crystal  space group  system  theory  theoretical band gap [eV]
Au8Ag3Al2  Cmmm  -  HSE12  0.00
rhombohedral AsBa2GePt6  R-3m  -  HISS  0.00
rhombohedral Ge4S2Se3Sn(11-20) surface  R3m  3.9 Å thick layer  DFT (PBEsol)  1.03
tetragonal Ir2InGa intermetallic  P4/mmm  (110) surface plane, 10.5 Å thick layer  hybrid DFT (HSE06)  0.00
IrRhCo2Al4  P4/mmm  -  vdW-DF-cx  0.00
Mg2C3  Pnnm  (001) surface, 9.3 Å film  hybrid DFT (HSE06)  1.71
tetragonal Ta2MoPt intermetallic  P4/mmm  -  PBEsol+DMFT  0.00
Zr3Fe  Cmcm  (100) surface, 8.1 Å film  hybrid DFT (HSE06)  0.00